Calculated properties

Compound  System  Method  Remark  I–Al bond length to the surface [Å]  Height relative to the topmost heavy atom of the surface before adsorption [Å]
clean AlN(10-10)  I atom (bonded to Al of the surface) of reacted SiH2I2 (split into H2ISi (on Al and N) and I (on Al)), at a coverage of 1.08/nm²  r²SCAN+rVV10  other products may be lower  2.60  2.5